With DFT (r2SCAN), we obtain for M′-NdO4Ta a second-order elastic constant C11 of 290 GPa, a second-order elastic constant C12 of 105 GPa, a second-order elastic constant C13 of 131 GPa, a second-order elastic constant C22 of 206 GPa, a second-order elastic constant C23 of 99.7 GPa and a second-order elastic constant C33 of 295 GPa. Calculations on Ga3SnSr2 in Fmmm with DFT (r2SCAN) yield a second-order elastic constant C44 of 26.1 GPa, a second-order elastic constant C55 of 47.9 GPa and a second-order elastic constant C66 of 27.5 GPa. With DFT (r2SCAN), we obtain for AlCuLaNi3 in P2/m a second-order elastic constant C46 of 14.3 GPa. Calculations on Ge3Se4 in C2/m with DFT (r2SCAN) yield a second-order elastic constant C46 of 6.8 GPa. With DFT (r2SCAN), we obtain for Co4InSe8 in F-43m a second-order elastic constant C11 of 90.2 GPa, a second-order elastic constant C12 of 56.2 GPa and a second-order elastic constant C44 of 9.6 GPa. With DFT (r2SCAN), we obtain for In4LaSc5 in P4/mmm a second-order elastic constant C11 of 83.7 GPa, a second-order elastic constant C12 of 37.4 GPa, a second-order elastic constant C13 of 54.9 GPa, a second-order elastic constant C33 of 68.4 GPa, a second-order elastic constant C44 of 55.3 GPa and a second-order elastic constant C66 of 46.9 GPa. With DFT (r2SCAN), we obtain for Ca3P4Sr2 in P2_1/c a second-order elastic constant C11 of 86.1 GPa, a second-order elastic constant C12 of 22.6 GPa, a second-order elastic constant C13 of 32.4 GPa, a second-order elastic constant C22 of 101 GPa, a second-order elastic constant C23 of 32.7 GPa and a second-order elastic constant C33 of 106 GPa. Calculations on BiCr2GaS6 in P2_1/m with DFT (r2SCAN) yield a second-order elastic constant C11 of 84.3 GPa, a second-order elastic constant C12 of 24.7 GPa, a second-order elastic constant C13 of 20.2 GPa, a second-order elastic constant C22 of 139 GPa, a second-order elastic constant C23 of 31.4 GPa and a second-order elastic constant C33 of 98.8 GPa. Calculations on AlGa8 in P-1 with DFT (r2SCAN) yield a second-order elastic constant C11 of 117 GPa, a second-order elastic constant C12 of 43.5 GPa, a second-order elastic constant C13 of 36.2 GPa, a second-order elastic constant C22 of 94.9 GPa, a second-order elastic constant C23 of 43.6 GPa and a second-order elastic constant C33 of 102 GPa. Calculations on Cu2NiYZn in Imm2 with DFT (r2SCAN) yield a second-order elastic constant C11 of 136 GPa, a second-order elastic constant C12 of 85.0 GPa, a second-order elastic constant C13 of 103 GPa, a second-order elastic constant C22 of 136 GPa, a second-order elastic constant C23 of 101 GPa and a second-order elastic constant C33 of 144 GPa. Calculations on Ag3AuCa2 in Cm with DFT (r2SCAN) yield a second-order elastic constant C11 of 85.0 GPa, a second-order elastic constant C12 of 53.9 GPa, a second-order elastic constant C13 of 47.5 GPa, a second-order elastic constant C22 of 96.7 GPa, a second-order elastic constant C23 of 56.1 GPa and a second-order elastic constant C33 of 71.0 GPa. With DFT (r2SCAN), we obtain for La2Ni3Si2 in P21/c a second-order elastic constant C46 of -5.8 GPa. With DFT (r2SCAN), we obtain for InSn3 in I4/mmm a second-order elastic constant C11 of 61.5 GPa, a second-order elastic constant C12 of 44.6 GPa, a second-order elastic constant C13 of 44.3 GPa, a second-order elastic constant C33 of 50.5 GPa, a second-order elastic constant C44 of 15.5 GPa and a second-order elastic constant C66 of 4.9 GPa. Calculations on C32H30Si2 in P-1 with r2SCAN+rVV10 yield a second-order elastic constant C44 of 6.8 GPa, a second-order elastic constant C55 of 6.4 GPa, a second-order elastic constant C66 of 7.0 GPa, a second-order elastic constant C14 of -3.1 GPa, a second-order elastic constant C15 of 1.7 GPa and a second-order elastic constant C16 of -1.8 GPa. With DFT (r2SCAN), we obtain for CuCrZrS4 in Cm a second-order elastic constant C44 of 44.8 GPa, a second-order elastic constant C55 of 17.2 GPa, a second-order elastic constant C66 of 17.9 GPa, a second-order elastic constant C15 of 5.9 GPa, a second-order elastic constant C25 of 4.3 GPa and a second-order elastic constant C35 of -9.1 GPa. With DFT (r2SCAN), we obtain for MgRh2W in P4/mmm a second-order elastic constant C11 of 364 GPa, a second-order elastic constant C12 of 89.1 GPa, a second-order elastic constant C13 of 131 GPa, a second-order elastic constant C33 of 221 GPa, a second-order elastic constant C44 of 124 GPa and a second-order elastic constant C66 of 80.9 GPa. Calculations on DyHg in Pm-3m with DFT (r2SCAN) yield a second-order elastic constant C11 of 102 GPa, a second-order elastic constant C12 of 62.9 GPa and a second-order elastic constant C44 of 39.0 GPa. Calculations on Bi4S7Sn in P2_1/m with r2SCAN+rVV10 yield a second-order elastic constant C46 of 1.5 GPa. Calculations on LaRhGa in Pnma with DFT (r2SCAN) yield a second-order elastic constant C11 of 145 GPa, a second-order elastic constant C12 of 60.4 GPa, a second-order elastic constant C13 of 76.3 GPa, a second-order elastic constant C22 of 139 GPa, a second-order elastic constant C23 of 64.6 GPa and a second-order elastic constant C33 of 118 GPa. With DFT (r2SCAN), we obtain for Y3Zn4Si2 in C2/m a second-order elastic constant C46 of -1.5 GPa. With r2SCAN+rVV10, we obtain for CsNbS4Sr in P2_1/m (remark: elastically unstable) a second-order elastic constant C44 of 6.8 GPa, a second-order elastic constant C55 of 10.6 GPa, a second-order elastic constant C66 of -5.0 GPa, a second-order elastic constant C15 of -10.1 GPa, a second-order elastic constant C25 of -0.3 GPa and a second-order elastic constant C35 of 1.0 GPa. With DFT (r2SCAN), we obtain for HfRh3Ge2 in P63/mmc a second-order elastic constant C11 of 336 GPa, a second-order elastic constant C12 of 183 GPa, a second-order elastic constant C13 of 138 GPa, a second-order elastic constant C33 of 294 GPa and a second-order elastic constant C44 of 69.4 GPa. Calculations on BaRh2F12 in P-1 with r2SCAN+rVV10 yield a second-order elastic constant C45 of 3.0 GPa, a second-order elastic constant C46 of -1.3 GPa and a second-order elastic constant C56 of -1.4 GPa. With DFT (r2SCAN), we obtain for GeInRh2Sr in P4/nmm a second-order elastic constant C11 of 155 GPa, a second-order elastic constant C12 of 73.8 GPa, a second-order elastic constant C13 of 91.8 GPa, a second-order elastic constant C33 of 157 GPa, a second-order elastic constant C44 of 41.6 GPa and a second-order elastic constant C66 of 50.8 GPa. Calculations on Fe10Si in C2/m with DFT (r2SCAN) yield a second-order elastic constant C46 of 38.9 GPa. With DFT (r2SCAN), we obtain for BaNb2O6 in P-31m a second-order elastic constant C11 of 216 GPa, a second-order elastic constant C12 of 123 GPa, a second-order elastic constant C13 of 48.7 GPa, a second-order elastic constant C33 of 91.4 GPa, a second-order elastic constant C44 of 29.4 GPa and a second-order elastic constant C15 of 17.6 GPa. With r2SCAN+rVV10, we obtain for C12H14Cu3N16O6 in P-1 a second-order elastic constant C11 of 43.1 GPa, a second-order elastic constant C12 of 12.2 GPa, a second-order elastic constant C13 of 9.7 GPa, a second-order elastic constant C22 of 20.6 GPa, a second-order elastic constant C23 of 12.1 GPa and a second-order elastic constant C33 of 30.8 GPa. Calculations on Cu3MgV4O14 in P1 with DFT (r2SCAN) yield a second-order elastic constant C44 of 48.9 GPa, a second-order elastic constant C55 of 47.4 GPa, a second-order elastic constant C66 of 29.1 GPa, a second-order elastic constant C14 of 0.2 GPa, a second-order elastic constant C15 of -11.0 GPa and a second-order elastic constant C16 of -23.2 GPa. With r2SCAN+rVV10, we obtain for Ba2Bi3Zn2 in Cmcm a second-order elastic constant C44 of 18.1 GPa, a second-order elastic constant C55 of 27.0 GPa and a second-order elastic constant C66 of 8.4 GPa. With DFT (r2SCAN), we obtain for Gd-211 (BaCuGd2O5) a second-order elastic constant C44 of 55.4 GPa, a second-order elastic constant C55 of 80.4 GPa and a second-order elastic constant C66 of 52.1 GPa. Calculations on CsKNi(CN)4 in C2/c with DFT (r2SCAN) yield a second-order elastic constant C44 of 12.2 GPa, a second-order elastic constant C55 of 4.2 GPa, a second-order elastic constant C66 of 1.8 GPa, a second-order elastic constant C15 of 2.7 GPa, a second-order elastic constant C25 of 0.8 GPa and a second-order elastic constant C35 of -2.7 GPa. With r2SCAN+rVV10, we obtain for Te3V2 in C2/m a second-order elastic constant C46 of 2.3 GPa.